Calculations on substitutional Cd on the Si site in zinc-blende GeSi [F-43m] (ordered host, 1×10²⁰ defects per cm³ in charge state -2, excluding free-carrier scattering) with r²SCAN + T-matrix and Boltzmann transport (remark: this method missed its lab check on dopants that give free carriers; the real, disordered material conducts heat much less well) yield a lattice thermal conductivity at 200 K of 55.6 W/(m K), a lattice thermal conductivity at 400 K of 33.1 W/(m K) and a lattice thermal conductivity at 600 K of 25.2 W/(m K).